Computed values

| Crystal | Symmetry | System | Theory | Average DOS within approximately ±0.4 eV of the Fermi level [states/eV per atom] |
|---|---|---|---|---|
| C1 Ge5 Sn2 | P1 | - | rev-vdW-DF2 | 0.092 |
| Ca1 Ir1 Pt1 Si2 | Cmme | Ru_{Ir} center, 1 of 6 replaced | r2SCAN+SOC | 0.361 |